Within r²SCAN, a vacancy–F defect pair (V_O–F_O) in θ-Al2O3 (C2/m, No. 12) (most stable configuration of each charge state) (remark: the supercell may bias an open shell's anisotropy; not checked against measurements) is found to have a slope of the formation energy with tensile biaxial strain in the (001) plane (charge 0) of 46 meV/% and a slope of the formation energy with tensile strain under uniaxial stress along [100] (charge 0) of -13 meV/%.

A Li–Li defect pair (Li_Ga–Li_Ga) in monoclinic Ga2O3 (most stable configuration of each charge state) was studied in DD-r2SCAN (remark: the supercell may bias an open shell's anisotropy; not checked against measurements), where its slope of the formation energy with tensile biaxial strain in the (001) plane (charge -1, Fermi level at the valence band top) equals -240 meV/% and its slope of the formation energy with tensile strain under uniaxial stress along [100] (charge -1, Fermi level at the valence band top) equals -165 meV/%.

Within r²SCAN, a W substitutional on Hf (W_Hf) in ferroelectric orthorhombic HfO2 (most stable configuration of each charge state) (remark: the supercell may bias an open shell's anisotropy; not checked against measurements) is found to have a slope of the formation energy with tensile biaxial strain in the (001) plane (charge +1, Fermi level at the valence band top) of 76 meV/% and a slope of the formation energy with tensile strain under uniaxial stress along [100] (charge +1, Fermi level at the valence band top) of 2 meV/%.

A Co substitutional on Ga (Co_Ga) in InGaZnO4 (indium gallium zinc oxide) (P2/m, No. 10) (cation-ordered structure, lowest-energy configuration for each charge state) was studied in r²SCAN (remark: the spin is unsure; the supercell may bias an open shell's anisotropy; not checked against measurements), where its slope of the formation energy with tensile biaxial strain in the (001) plane (charge +1, Fermi level at the valence band top) equals 2 meV/% and its slope of the formation energy with tensile strain under uniaxial stress along [100] (charge +1, Fermi level at the valence band top) equals -9 meV/%.

Within HSE, a P substitutional on O (P_O) in quartz (SiO2) (P3221, No. 154) (most stable configuration of each charge state) (remark: the spin is unsure; the supercell may bias an open shell's anisotropy; not checked against measurements) is found to have a slope of the formation energy with tensile biaxial strain in the (001) plane (charge +1, Fermi level at the valence band top) of -74 meV/%, a slope of the formation energy with tensile strain under uniaxial stress along [100] (charge +1, Fermi level at the valence band top, minimum over orientations) of -81 meV/% and a slope of the formation energy with tensile strain under uniaxial stress along [100] (charge +1, Fermi level at the valence band top, maximum over orientations) of -8 meV/%.

Within HSEsol, F in an interstitial position (F_i) in bixbyite In2O3 (most stable configuration of each charge state) (remark: the supercell may bias an open shell's anisotropy; not checked against measurements) is found to have a slope of the formation energy with tensile biaxial strain in the (001) plane (charge 0, minimum over orientations) of -118 meV/%, a slope of the formation energy with tensile biaxial strain in the (001) plane (charge 0, maximum over orientations) of -53 meV/%, a slope of the formation energy with tensile strain under uniaxial stress along [110] (charge 0, minimum over orientations) of -80 meV/% and a slope of the formation energy with tensile strain under uniaxial stress along [110] (charge 0, maximum over orientations) of 0 meV/%.